Computed values

| Formula | Symmetry | System | Functional | Remark | Energy relative to the P3m1 order with 22% unlike pairs [meV/atom] |
|---|---|---|---|---|---|
| Mo2STe3 | P3m1 | P3m1 order with 18% unlike pairs | HSE06 | doubtful: it includes the strain energy of another functional's geometry | 0.154 |